Simulation summary

crystal; space group; method; density of electronic states g(E) within roughly 0.4 eV on either side of the Fermi level [states/eV per atom]; mixing energy relative to WGeSi and MoGeSi in the I4mm structure [meV per atom]
Mo3WGe4Si4; I4mm; PBEsol; 0.179; -1.073